DFT results

We ran HSE06 on Sc4Co2NiZn in R-3m and found that its bulk modulus B is 112 GPa.

We ran r²SCAN on Au<sub>3</sub>Ta in P-6m2 and found that its bulk modulus B is 160 GPa.

We ran HSE06 on HfLi<sub>2</sub>K<sub>2</sub>Se<sub>4</sub> in C2/m and found that its bulk modulus B is 33 GPa.

We ran r²SCAN on ordered Al<sub>0.5</sub>Ga<sub>0.5</sub>N in P-3m1 and found that its bulk modulus B is 260 GPa.

When Lu8Fe2InGa5 in I4/mmm is calculated with PET-OMat-S (machine-learned potential), the bulk modulus B is 72 GPa.

When Ta<sub>7</sub>ZrC<sub>4</sub> in Pm is calculated with PET-MAD-S 1.6 (machine-learned potential), the bulk modulus B is 235 GPa.

We ran PBEsol on SnCuSr in P6<sub>3</sub>/mmc and found that its bulk modulus B is 47 GPa.

We ran PBEsol on Al<sub>6</sub>Ga<sub>2</sub>Mn in P-62c and found that its bulk modulus B is 96 GPa.

We ran MACE-MPA-0 (machine-learned potential) on PtCdSi in Pnma (remark: doubtful: it relaxed to a cell whose proportions differ from the given one's by over 8%) and found that its bulk modulus B is 119 GPa.

We ran r²SCAN on MnHf<sub>2</sub> in I4/mmm and found that its bulk modulus B is 132 GPa.

When Mg3PtGa3Ge2 in P-62m is calculated with PET-MAD-S 1.6 (machine-learned potential), the bulk modulus B is 71 GPa.

When Al<sub>2</sub>MnFe in P4/mmm is calculated with PBEsol, the bulk modulus B is 167 GPa.